DFT results

A15 V$_{3}$Co, neutral vanadium on the cobalt site, 32-atom cell; PBE; density of states within about 0.4 eV of the Fermi level: 0.975 states/eV per atom
AgCu [P4/nmm], (001) surface, 7.2 Å film; PBEsol; surface energy: 1.12 J/m2